First-principles data

r2SCAN meta-GGA predicts that pyrochlore La2Ti2O7 [Fd-3m] (biaxially strained by +3% in the (001) plane, cell otherwise fixed) has a mean nearest-neighbour (NN) spacing of 2.102 Å, a shortest center-to-vertex distance in the La coordination polyhedron of 2.304 Å and a distance from lanthanum to the furthest atom in its first coordination sphere of 2.304 Å.

r2SCAN meta-GGA gives B2 AgMg (remark: doubtful) a mean nearest-neighbour (NN) spacing of 2.855 Å.

DFT (PBE) predicts that VReIr6 [P-6m2] (biaxially strained by +1.5% in the (10-10) plane, cell otherwise fixed) has a mean nearest-neighbour (NN) spacing of 2.730 Å, a shortest center-to-vertex distance in the V coordination polyhedron of 2.729 Å and a distance from vanadium to the furthest atom in its first coordination sphere of 2.788 Å.

rVV10 predicts that Hf2Si4C5 [R-3m] (cell parameters taken from Ti2Si4C5) has a mean nearest-neighbour (NN) spacing of 1.960 Å and a Hf-site bond length averaged over the 3 nearest neighbours of 2.192 Å.

DFT-LDA gives Ga3AlP3Sb [Pmm2] (on the lattice of Ga3AlAs3Sb) a mean nearest-neighbour (NN) spacing of 2.456 Å and a P-site bond length averaged over the 4 nearest neighbours of 2.434 Å.

DFT (PBEsol) predicts that geikielite (MgTiO3) (-3% strain along [11-20], no Poisson relaxation) has a mean nearest-neighbour (NN) spacing of 1.881 Å, a shortest center-to-vertex distance in the Mg coordination polyhedron of 2.005 Å and a distance from magnesium to the furthest atom in its first coordination sphere of 2.141 Å.

DFT (PBEsol) predicts that InSb (cell parameters taken from GaSb) has a mean nearest-neighbour (NN) spacing of 2.647 Å and an In-site bond length averaged over the 4 nearest neighbours of 2.647 Å.

r2SCAN meta-GGA predicts that KAlSTe [Pmm2] (on the lattice of KScSTe) has a mean nearest-neighbour (NN) spacing of 2.681 Å and an Al-site bond length averaged over the 4 nearest neighbours of 2.561 Å.

DFT (PBE) predicts that WNbCN [R3m] (cell parameters taken from TaNbCN) has a mean nearest-neighbour (NN) spacing of 2.167 Å and a W-site bond length averaged over the 6 nearest neighbours of 2.235 Å.

DFT (PBE) gives MgZn4O5 [Cm] (+2% biaxial strain in the (100) plane, other dimensions held) a mean nearest-neighbour (NN) spacing of 2.021 Å, a shortest center-to-vertex distance in the O coordination polyhedron of 2.008 Å and a distance from oxygen to the furthest atom in its first coordination sphere of 2.038 Å.

DFT (PBEsol) gives Ga2AsCl [Pmn21] ([001]–[010] shear strain: +2.25%) a mean nearest-neighbour (NN) spacing of 2.422 Å, a shortest center-to-vertex distance in the Ga coordination polyhedron of 2.362 Å and a distance from gallium to the furthest atom in its first coordination sphere of 2.854 Å.

r2SCAN meta-GGA predicts that GeGa2Se2Te2 [I-4m2] (cell parameters taken from GeSb2Se2Te2) has a mean nearest-neighbour (NN) spacing of 2.773 Å and a Ga-site bond length averaged over the 6 nearest neighbours of 2.880 Å.

DFT (PBE) gives E-phase TiNiSi (biaxially strained by +2% in the (001) plane, cell otherwise fixed) a mean nearest-neighbour (NN) spacing of 2.433 Å, a shortest center-to-vertex distance in the Ni coordination polyhedron of 2.334 Å and a distance from nickel to the furthest atom in its first coordination sphere of 2.965 Å.

DFT (PBEsol) predicts that In2O3 [C2/m] (+1% strain along [001], no Poisson relaxation) has a mean nearest-neighbour (NN) spacing of 2.098 Å, a shortest center-to-vertex distance in the In coordination polyhedron of 2.065 Å and a distance from indium to the furthest atom in its first coordination sphere of 2.322 Å.

DFT (PBE) predicts that Pb2ZrTiO6 [Pmm2] ([100]–[001] shear strain: +2.25%) has a mean nearest-neighbour (NN) spacing of 2.029 Å, a shortest center-to-vertex distance in the O coordination polyhedron of 1.760 Å and a distance from oxygen to the furthest atom in its first coordination sphere of 2.161 Å.

DFT (PBE) predicts that m-HfO2 (biaxially strained by +3% in the (100) plane) (remark: doubtful) has a mean nearest-neighbour (NN) spacing of 2.103 Å, a shortest center-to-vertex distance in the Hf coordination polyhedron of 2.072 Å and a distance from hafnium to the furthest atom in its first coordination sphere of 2.376 Å.